Calculated properties

When the (11-20) surface of LaInAl (P-6m2) (7.1 Å film) is calculated with GGA-PBEsol, the calculated band gap is 0.00 eV.
When the (11-20) surface of MgSnO3 (R3c) (10.5 Å film) is calculated with TASK, the calculated band gap is 2.60 eV. As measured, MgSnO3 (phase not stated) has an optical gap of 3.38 eV (film, direct allowed, spray-deposited from 1:1 Mg:Sn solution, annealed at 500 C, Tauc plot).